DFT results

## α-cristobalite SiO2(101) with 4.9 single silanols per nm², band of the O-H stretch of weakly hydrogen-bonded OH bonded to Hf and Si (one mode per cell) at the reacting site after the step O-HfBr3* + H2S → O-HfBr2(SH)* + HBr (earlier: HfBr4 binds at O-H and loses Br as HBr), 1.6 nm² cell
r2SCAN+rVV10 results
remark: the product may have lower forms
average interatomic distance in the bonds that stretch: 0.975 Å
Cartesian IFC between the bonded atoms in the bond direction: 44.0 eV/Å²
d$_{HB}$(H···O): 2.32 Å